## AgCsAsCl6 in C2, No. 5
r²SCAN results
wavenumber of the lowest-lying optical phonon at the Brillouin zone centre (negative if imaginary): 23.62 cm-1

## TiMo2Te6 in R-3, No. 148, on the lattice of Hf2TiTe6
rVV10 results
wavenumber of the lowest-lying optical phonon at the Brillouin zone centre (negative if imaginary): -78.92 cm-1

## CuPS in Pnma, No. 62
GGA-PBEsol results
wavenumber of the lowest-lying optical phonon at the Brillouin zone centre (negative if imaginary): 58.28 cm-1
orientation-averaged phonon thermal conductivity at room temperature: 11.05 W/m-K
lattice thermal conductivity (κxx + κyy + κzz)/3 at room temperature with one isotope per element: 11.16 W/m-K

## Hf2SnS4Se2 in P-3m1
r2SCAN+D3(BJ)-ATM results
wavenumber of the lowest-lying optical phonon at the Brillouin zone centre (negative if imaginary): 16.31 cm-1
orientationally averaged electronic relative permittivity εr,∞: 7.535
n∞ (orientational average): 2.745